DFT results

When polar orthorhombic ZrO2 (space group Pca2_1) with 12.5% of the cations replaced by Y and 12.5% by Nb (zero stress, single Zr24Y4Nb4O64 SQS, homogeneous polarization switching via the tetragonal phase) is calculated with r2SCAN+rVV10 (remark: not checked against measurements), the ferroelectric switching barrier is 23.8 meV per formula unit, the relative energy of the reversed state (initial state = 0, dopants not redistributed) is -2.3 meV per formula unit and the half the switched polarization along c is 52.5 μC/cm2. When wurtzite AlN with charge-compensating vacancies on 4.17% of cation sites and 4.17% of N sites (Al46N46 cell at zero stress, most favorable ferroelectric switching path found without constraints in 48 formula units) is calculated with HSE06 on r2SCAN+rVV10 geometries (remark: not checked against measurements), the ferroelectric switching barrier is 49.5 meV per formula unit. When wurtzite AlN with 8.33% B on the cation sublattice, the B atoms occupying only every other basal plane (Al44B4N48 cell at zero stress, most favorable ferroelectric switching path found without constraints in 48 formula units) is calculated with LDA (remark: not checked against measurements), the ferroelectric switching barrier is 87.7 meV per formula unit. When wurtzite-type Al0.75Sc0.25N with calcium substituted on 2.08% and hafnium on 2.08% of the cation sites (σ = 0, Al34Sc12HfCaN48 SQS (one configuration), homogeneous P reversal, wurtzite → h-BN-like → inverted wurtzite) is calculated with HSE06 on r2SCAN+rVV10 geometries (remark: not checked against measurements), the ferroelectric switching barrier is 114.1 meV per formula unit. When HfO2:Dy (Pca2₁, 6.25% cation-site substitution, 1.56% of O sites vacant for charge balance) (zero stress, single Hf30Dy2O63 SQS, homogeneous polarization switching via the tetragonal phase) is calculated with r2SCAN (remark: not checked against measurements; the tetragonal structure is distorted), the ferroelectric switching barrier is 66.9 meV per formula unit, the relative energy of the reversed state (initial state = 0, dopants not redistributed) is 19.0 meV per formula unit and the half the switched polarization along c is 47.5 μC/cm2. We ran r2SCAN+rVV10 on polar orthorhombic (Pca21) Hf0.5Zr0.5O2 with S on 3.12% of the anion sites (stress-free, one quasi-random Hf16Zr16O62S2 cell, lowest unconstrained path found for polarization reversal in 32 formula units) (remark: not checked against measurements) and found that its ferroelectric switching barrier is 38.0 meV per formula unit. We ran PBEsol on polar orthorhombic HfO2 (space group Pca2_1) with 12.5% of the cations replaced by In and 12.5% by Ta (zero stress, one Hf24In4Ta4O64 SQS supercell, coherent switching, oxygen moving across the cation planes, Pbcm pathway) (remark: not checked against measurements) and found that its ferroelectric switching barrier is 155.0 meV per formula unit, its relative energy of the reversed state (initial state = 0, dopants not redistributed) is 2.1 meV per formula unit and its half the switched polarization along c is 68.6 μC/cm2. When polar orthorhombic ZrO2 whose cation sites are 3.12% Ga and 3.12% Sc, with 1.56% of the O sites vacant to compensate (zero stress, single Zr30GaScO63 SQS, homogeneous polarization switching via the tetragonal phase) is calculated with r2SCAN+rVV10 (remark: not checked against measurements), the ferroelectric switching barrier is 38.6 meV per formula unit, the relative energy of the reversed state (initial state = 0, dopants not redistributed) is 31.8 meV per formula unit and the half the switched polarization along c is 46.8 μC/cm2.